First-principles data

BaF2 (P63/mmc) was studied in RPA@r²SCAN, where its ΔE vs. fluorite phase equals 98.33 meV per atom.
Within r2SCAN, SrF<sub>2</sub> (strontium fluoride) (P4<sub>2</sub>/mnm, No. 136) is found to have a ΔE vs. fluorite phase of 135.1 meV per atom.
Ni2In-type CaF2 (P63/mmc) was studied in HSE06 (remark: doubtful: it includes the strain energy of another functional's geometry), where its ΔE vs. fluorite phase equals 216.6 meV per atom.